r2SCAN+rVV10 predicts that SiH3(NMe2) adsorbed on Ru(0001), with a quarter layer of O in hcp hollows (2×2) (coverage 0.99 per nm², intact) (remark: at best metastable, as a reacted form is lower in r2SCAN+rVV10) has a shortest adsorbate–surface N–Ru distance of 2.40 Å, a largest Δr(Si–N) upon adsorption of 0.086 Å and a largest Δr(C–N) upon adsorption of 0.039 Å.
rev-vdW-DF2 gives HNEtMe adsorbed on bare RuAl(110) (coverage 1.00 per nm², intact) a shortest adsorbate–surface N–Ru distance of 2.29 Å.
rev-vdW-DF2 gives NO adsorbed on Ru/Si-terminated CsCl-type RuSi(110) a shortest N-Ru distance (adsorbate N, surface Ru) of 1.77 Å and a r(N–O) within the adsorbate of 1.16 Å.
vdW-DF2 predicts that imidazole adsorbed on bare RuO2(110) (intact molecule, surface coverage 0.85 nm^-2) has a shortest adsorbate–surface N–Ru distance of 2.17 Å.